At the PET-MAD-S 1.6 (machine-learned potential) level, GeGa2Te4 in I-4m2 (remark: without LO-TO splitting) shows a top zone-centre optical mode of 203 1/cm.
According to PET-MAD-S 1.6 (machine-learned potential), RuHfC in P-62m (remark: without LO-TO splitting) has a top zone-centre optical mode of 409 1/cm.